Task: estimate the r²SCAN result for rhombohedral Ir3RhLa2 [R-3m].
Answer: DOS(EF) 0.36 per eV per atom

Q: What does r2SCAN+U give for zinc-blende CoO [F-43m]?
A: The enthalpy of formation is -1.23 eV per atom.
In the lab, CoO (cubic, Fm-3m) shows a formation enthalpy of -237.9 kJ/mol, or -1.233 eV/atom (298.15 K).

Q: What does r2SCAN+SOC give for monoclinic SnLi2Cs2Br6 [C2/m]?
A: The valence-band spin splitting is 0.00 meV, the α (VB spin splitting) is 0.00 eV Å, the spin splitting of the conduction band is 0.00 meV and the linear spin-splitting coefficient of the conduction band is 0.00 eV Å.

Q: What does r2SCAN+rVV10 give for ZnAl2Cl8 [C2/m]?
A: The Zn 3d electron count per atom (filled states) is 10, the centre of gravity of the occupied Zn 3d states with respect to the top of the valence band is -5.19 eV, the Al 3p electron count per atom (filled states) is 1.5, the Cl 3p electron count per atom (filled states) is 5.5 and the centre of gravity of the occupied Cl 3p states with respect to the top of the valence band is -1.61 eV.

Task: estimate the HSE06 result for triclinic Rb2CuCr4O14·2H2O [P-1].
Answer: largest sphere-integrated Cu moment magnitude 0.78 μ_B

Task: estimate the r²SCAN result for rhombohedral AlCu2Ni6Ca3 [R-3m].
Answer: Re(ε) at 633 nm -8.8 and absorptive part ε2 of the complex permittivity for 633 nm light 18

Q: What does r2SCAN+rVV10 give for trigonal Sn2CaRb3Cl9 [P-3m1]?
A: The energy above the convex hull is 69 meV per atom, the atomisation energy per atom is 3.50 eV per atom, the theoretical density is 2.90 g/cm³ and the formation energy E_f calculated with spin–orbit coupling (SOC) is -1.936 eV per atom.

Task: estimate the r²SCAN result for Ag5TeS6 [C2/m].
Answer: interband part of Im ε(ω) at a photon energy of 0.5 eV 70, interband part of Im ε(ω) at a photon energy of 0.75 eV 29, interband part of Im ε(ω) at a photon energy of 1 eV 16, interband part of Im ε(ω) at a photon energy of 1.25 eV 8.6, interband part of Im ε(ω) at a photon energy of 1.5 eV 5.9 and interband part of Im ε(ω) at a photon energy of 2 eV 11

Q: What does r2SCAN+rVV10 give for rhombohedral LaCsS2 [R-3m]?
A: The electron effective mass m* is 0.58 m0.

Task: estimate the r2SCAN+rVV10 shifted to the HSE06 gap result for trigonal PuNaKBr6 [P-31c].
Answer: calculated onset–gap separation (E_onset − E_gap) 0.10 eV, photon energy at which the direct absorption coefficient reaches 10 μm⁻¹ 3.06 eV, linear absorption coefficient (direct transitions, 589 nm) 0.00 per μm and ideal solar conversion efficiency of a 0.5 micron thick PV cell without phonon-assisted absorption 13.3 %

Task: estimate the r2SCAN+U+rVV10 result for triclinic VPb2CsBr8 [P-1].
Answer: energy separation to the next valence band of the same spin 0.06 eV

Task: estimate the HSE06 result for (H3O)CdCl3 [Pnma].
Answer: calculated energy band gap 4.98 eV